Calculated properties

| formula | symmetry | method | result |
|---|---|---|---|
| lithium antimonate (LiSbO3) | R3c | r2SCAN meta-GGA | ε∞ 3.92; lowest optical phonon frequency ω_opt(Γ) 213 cm-1; frequency of the highest optical mode at the Γ point (LO–TO splitting included) 826 cm-1; average frequency of the IR-active modes 266 cm-1 |
| potassium scandium selenide KScSe2 | R-3m | DFT (PBEsol) | ε∞ 6.73; lowest optical phonon frequency ω_opt(Γ) 107 cm-1; frequency of the highest optical mode at the Γ point (LO–TO splitting included) 290 cm-1; birefringence Δn at zero frequency 1.42; ω_min of the polar optical modes 107 cm-1 |
| TlLaBrCl3 | Pmc21 | r2SCAN meta-GGA | ε∞ 4.15 |
| potassium tantalum tungsten oxide KTaW2O9 | P3m1 | r2SCAN meta-GGA | ε∞ 5.13; frequency of the lowest-lying optical mode 125 cm-1; frequency of the highest optical mode at the Γ point (LO–TO splitting included) 1018 cm-1; greatest of the three principal refractive indices 2.30; max. principal BEC of Ta 8.77 e |